Calculated properties

La2IrAgZn (space group P21/m) by DFT (r2SCAN) → V/N 25 A^3/atom
Sr3Pd2Zn4 (space group C2/m) by DFT (r2SCAN) (remark: metallic, and in good metals electrons carry most of the heat) → ratio of bulk to shear moduli (K/G) 2.66, longitudinal wave velocity 3.55 km s⁻¹, shear-wave speed cs 1.77 km s⁻¹, average sound speed v_avg 1.99 km s⁻¹, characteristic Debye temperature Θ 204 K, κph,min 0.47 W/(m·K)
V-Pd-Au compound VPdAu2 (space group No. 11) by DFT (r2SCAN) → shortest V–Pd distance 2.69 Å, shortest V–Au distance 2.73 Å, shortest Pd–Au distance 2.79 Å
Sc-Ir-Ag-Ga compound Sc2IrAgGa4 (space group No. 38) by DFT (r2SCAN) → plasma energy 3.74 eV, √⟨v_F²⟩ 4.77 ×10⁵ m/s, ρ0λ product 17.8 ×10⁻¹⁶ Ω m², minimum plasma energy ħω_p 3.00 eV, ωp,max 4.61 eV, resistivity scaling figure of merit ρλ for the best axis 12.3 ×10⁻¹⁶ Ω m²
CuInF5 (copper indium fluoride) (space group No. 15) by hybrid DFT (HSE06) → computed lowest direct bandgap 4.96 eV
Sr-Au-In compound Sr3Au8In3 (space group No. 12) by DFT (r2SCAN) → E_form -0.6 eV per atom
TaWIr2 (space group Pmmm) by DFT (r2SCAN) → imaginary part of the dielectric constant due to interband transitions at 3 eV 23, imaginary part of the dielectric constant due to interband transitions at 5 eV 14
Tl2MoO2F4 (space group No. 40) by DFT (r2SCAN) → electron effective mass mn* (density of states) 6.2 m₀, CB effective density of states at 300 K 3.9e+20 cm⁻³, energy separation to the next conduction band 0.02 eV, mh* 2.2 m₀, mh* (DOS) 6.9 m₀, NV (300 K) 4.6e+20 cm⁻³
HfZr2Ni3PdAs4 (space group No. 6) by DFT (r2SCAN) → ρλ along the worst axis 180 ×10⁻¹⁶ Ω m²
Ba-Ag compound BaAg5 (space group No. 191) by DFT (r2SCAN) → imaginary part of the dielectric constant due to interband transitions at 0.5 eV 60, imaginary part of the dielectric constant due to interband transitions at 0.75 eV 40, imaginary part of the dielectric constant due to interband transitions at 1 eV 21, imaginary part of the dielectric constant due to interband transitions at 1.25 eV 15, imaginary part of the dielectric constant due to interband transitions at 1.5 eV 13, imaginary part of the dielectric constant due to interband transitions at 2 eV 7.4
CsRbAs2P (space group No. 69) by r²SCAN+rVV10 → shortest As–P distance 2.27 Å, shortest Rb–P distance 3.53 Å, shortest Cs–P distance 3.75 Å
K2FeCr2O8·2H2O (space group No. 2) by r²SCAN+U → me* (5° from [100]) 5.0 m₀, electron effective mass me* at 4° from c 8.7 m₀, me* at 4° from the (010) plane normal 18 m₀
Ti2CuN (titanium copper nitride) (space group No. 63) by DFT (r2SCAN) → ρλ along the worst axis 28.5 ×10⁻¹⁶ Ω m²
C4H14N16O2 (space group No. 2) by r²SCAN+rVV10 → 2p orbital population per C atom (occupied states) 2.0, barycentre of the filled part of the C 2p band referenced to the valence band edge Ev -6.78 eV, 1s orbital population per H atom (occupied states) 0.5, barycentre of the filled part of the H 1s band referenced to the valence band edge Ev -8.13 eV, 2p orbital population per O atom (occupied states) 4.6, barycentre of the filled part of the O 2p band referenced to the valence band edge Ev -3.30 eV
Sc4Ge2N (space group I4/mmm) by DFT (r2SCAN) → 3d-projected local density of states at the Fermi level per eV per scandium atom 1.08, 4s-projected local density of states at the Fermi level per eV per germanium atom 0.008, 4p-projected local density of states at the Fermi level per eV per germanium atom 0.12, 2p-projected local density of states at the Fermi level per eV per nitrogen atom 0.053
Sr-Ca-Ni compound SrCa2Ni9 (space group No. 166) by DFT (r2SCAN) (remark: metallic, and in good metals electrons carry most of the heat) → ratio of bulk to shear moduli (K/G) 2.20, longitudinal wave velocity 5.18 km s⁻¹, shear-wave speed cs 2.76 km s⁻¹, average sound speed v_avg 3.08 km s⁻¹, characteristic Debye temperature Θ 375 K, κph,min 1.0 W/(m·K)